Computed values

the reaction CHOH* → COH* + H* on Ru(0001) was studied in RPBE//rev-vdW-DF2 (remark: the saddle is mainly another motion than the bond's breaking), where its E$_{a}$ from the adsorbed reactant equals 0.20 eV.

SiBr$_{2}$I$_{2}$* dissociation into SiBrI$_{2}$* and Br* on the Si-terminated C49-TiSi$_{2}$(021) surface (a < c < b) was studied in rev-vdW-DF2 (remark: this method missed its lab check; the path may rise further; only an estimate, as no saddle converged; the top lies below the separated reactants or products), where its E$_{a}$ from the adsorbed reactant equals -0.09 eV and its transition-state energy referenced to the vapor-phase reactant equals -0.66 eV.

Within optB88-vdW//rev-vdW-DF2, N$_{2}$* -> 2 N* on Al-terminated RuAl(100) (remark: the same calculation in rev-vdW-DF2 missed its lab check) is found to have an E$_{a}$ from the adsorbed reactant of 0.93 eV and a transition-state energy referenced to the vapor-phase reactant of 0.21 eV.

the surface reaction (CH3)2NNH2_ads → CH3N(CH2)NH2_ads + H_ads on Ir(111) with 11.6 × 10¹⁴ cm⁻² of preadsorbed F (surface cell area 1.03 nm²) was studied in RPBE//rev-vdW-DF2, where its E$_{a}$ from the adsorbed reactant equals 0.50 eV and its transition-state energy relative to that on the clean surface, both referenced to the gas phase equals -1.82 eV.

the reaction SiH2Cl2* → SiH2Cl* + Cl* on Mo(321) was studied in r2SCAN+rVV10//rev-vdW-DF2 (remark: the same calculation in rev-vdW-DF2 missed its lab check; it probably has a faster way to split; the saddle is mainly another motion than the bond's breaking; further bonds break past the saddle), where its E$_{a}$ from the adsorbed reactant equals 0.10 eV and its transition-state energy referenced to the vapor-phase reactant equals -0.87 eV.

the loss of one H atom from adsorbed CHOH to the W(110) surface, leaving COH* and H* was studied in optB88-vdW//rev-vdW-DF2 (remark: the same calculation in rev-vdW-DF2 missed its lab check), where its E$_{a}$ from the adsorbed reactant equals 0.24 eV.

Within r2SCAN+rVV10//rev-vdW-DF2, the reaction Si2H6* → SiH3SiH2* + H* on Si-terminated tetragonal MoSi2(112) precovered with 4.0 N(CH3)2 per nm² (1.24 nm² surface supercell) (remark: the same calculation in rev-vdW-DF2 missed its lab check on clean surfaces' barriers; the barrier may be too high, as the path starts above the reactants' lowest state; the saddle is mainly another motion than the bond's breaking) is found to have an E$_{a}$ from the adsorbed reactant of 0.99 eV, an E$_{a}$,rev (from separately adsorbed products) of 1.47 eV and a transition-state energy referenced to the vapor-phase reactant of 0.63 eV.

the loss of one O atom from adsorbed CCCHO to the Rh(211) surface, leaving CHCC* and O* was studied in RPBE//rev-vdW-DF2, where its E$_{a}$ from the adsorbed reactant equals 1.18 eV.